First-principles data

the gas-phase silylation WH2Cp2 + Si2H6 → WH(SiH3)Cp2 + SiH4 by PBE0-D3(BJ)//ωB97X-D3(BJ) (remark: not checked against measurements; a lower saddle may exist) -> activation enthalpy at 298 K (from separated reactants, singlet path) 160.7 kJ/mol